DFT results

We ran HSE06 (relaxed in HSE06) on interstitial molecular O2 in low-density amorphous InGaZnO4 (ρ = 5.24 g/cm³) (at a void-edge site hosting molecular O2 (S = 1) at q = 0, neither O coordinated to a metal) (remark: a learned potential made the glass; not checked against measurements, and a related check on crystals missed; one site in one model) and found that its transition level below conduction band (0/-2) is 0.34 eV, its transition level below conduction band (0/-1) is 0.30 eV and its transition level below conduction band (-1/-2) is 0.39 eV.
We ran r2SCAN-D4//ωB97X-D3(BJ) on the gas-phase dissociative ionization e⁻ + PGMEA → CH3OCH2CH(O)CH3 + CH3CO⁺ + 2 e⁻ (parent molecule: 1-methoxy-2-propyl acetate) and found that its thermochemical threshold energy at 0 K is 11.09 eV.
We ran RPBE on rescaled r2SCAN geometries on boron trapped by the ruthenium vacancy in cubic intermetallic RuAl [Pm-3m] (remark: not checked against measurements) and found that its log10 of the vacancies per host atom needed to trap half of the B (100 °C) is -10.9, its log10 of the vacancies per host atom needed to trap half of the B (400 °C) is -6.9 and its log10 of the vacancies per host atom needed to trap half of the B (800 °C) is -5.1.
We ran r2SCAN ΔSCF on HSE06 geometries on a Si atom (bonded to 1 N at 1.81 Å, 2 Si at 2.32 to 2.44 Å and 1 Ge at 2.55 Å; 0.5 Å into the Si0.75Ge0.25 from the interface) in a stack of nitrided SiO2 on Si0.75Ge0.25(110) strained to Si (remark: atoms' shifts narrowly missed their lab check; one small model of the interface; the frozen core made Si's shifts 12% too large in test molecules) and found that its core-level Si 2p binding-energy shift (relative to the mean line inside the Si0.75Ge0.25) is 1.03 eV.
When a surface Ga atom (bonded to 3 As, and to C of the adsorbate; 0.1 Å below the adsorbate-free surface's top heavy atom) beside reacted InMe3 (split into C2H6In (on As) and CH3 (on Ga)) on bare (110) face of GaAs (surface concentration Γ = 0.74 nm⁻²) is calculated with PBEsol ΔSCF on r2SCAN+rVV10 geometries (remark: its lab check passed, but had no case like this; its calibration, in a metal, may not carry over; other products may be lower), the core-level Ga 2p3/2 binding energy (from the vacuum level of the adsorbate-free surface, calibrated to one measured line) is 1121.28 eV.
When the gas-phase dissociation ZrCl3(dmp) → ZrCl3 + dmp (dmp: 3-dimethylaminopropyl) is calculated with ωB97M-V//ωB97X-D3(BJ) (remark: not checked against measurements), the bond dissociation energy at 0 K is 3.77 eV.
When a W-on-Ni substitution in B31 NiSi is calculated with RPBE (remark: not checked against measurements), the relaxation volume is 9.2 Å³, the slope of the formation energy with tensile biaxial strain in the (001) plane is -45 meV/% and the slope of the formation energy with tensile strain under uniaxial stress along [100] is -67 meV/%.
We ran r2SCAN+rVV10//rev-vdW-DF2 on gaseous WCl5 in the saturated vapor over solid W2Cl10 (molecular crystal, space group P-1, 1 formula unit per primitive cell, hypothetical packing copied from the Mo analogue) (remark: the same calculation in rev-vdW-DF2 missed its lab check on differences between like compounds; melting and decomposition are ignored; the crystal's vibrations may need more k-points; the crystal's electronic state is unsure) and found that its mole fraction (at the temperature where the vapor pressure is 1 Torr) is 1.
When the reaction MoOCl4 → MoOCl3* + Cl* at a full inhibitor layer of butylphosphonic acid (bound by BuPO3H2 → PC4H10O3* + ½ H2; 5.4 per nm²) on bare W(110) (1.48 nm² cell, gas at 10 Pa) is calculated with transition-state theory on r2SCAN+rVV10 (remark: not checked against measurements; each molecule is taken to wait as the bound ion; from a constrained structure, not a true saddle; the adsorbed precursor is ionized, so this holds only at about one per cell; the inhibitors move aside, over an unknown barrier; the top may be a constrained point on the way into the layer; with estimated vibrations), the Arrhenius activation energy of the reaction from the adsorbed state (400 °C) is 1.38 eV, the log10 of the prefactor of the reaction from the adsorbed state in s⁻¹ (400 °C) is 12.2, the log10 of the rate constant of the reaction from the adsorbed state in s⁻¹ (400 °C) is 1.9 and the log10 of the forward rate per site in s⁻¹, ignoring the reverse reaction (400 °C) is 1.9.
When a surface Zr atom (bonded to 6 O, and to C of the adsorbate; 1.5 Å below the adsorbate-free surface's top heavy atom) beside intact adsorbed HfCp(NMe2)3 on clean m-ZrO2(-111) (surface concentration Γ = 0.75 nm⁻²) is calculated with HSE06 ΔSCF on r2SCAN+rVV10 geometries (remark: its lab check passed, but had no case like this; its calibration, in a metal, may not carry over; less sure for a transition metal in a compound), the core-level Zr 3d5/2 binding energy (from the vacuum level of the adsorbate-free surface, calibrated to one measured line) is 186.76 eV.
When an O atom (bonded to 1 In and 2 Ga at 1.83 to 2.05 Å) in amorphous oxide of In and Ga in the atomic ratio 1:1 (quenched structure 4, no defects) is calculated with r2SCAN with semicore states (remark: such values missed their lab check; a learned potential made the glass), the quadrupole coupling C_Q of ¹⁷O is 5.87 MHz.
We ran ωB97M-V//ωB97X-D3(BJ) on the gas-phase dissociation V(O)H⁺ → VH⁺ + O (remark: not checked against measurements; unsure, as CCSD(T) disagrees) and found that its dissociation energy at 0 K is 4.86 eV.